1. Sc<sub>3</sub>B<sub>4</sub> [R-3m]: LDA volumetric mass density 3.65 g cm⁻³, Fermi-level density of states 0.72 per eV per atom
2. SnI3Cl3 [P-1]: r²SCAN+rVV10 with independent particles and HSE06's gap, where absorption reaches 1 per μm (remark: by direct transitions alone, 0.21 eV above the indirect gap) photon energy at which the absorption coefficient reaches 1 μm⁻¹ 2.41 eV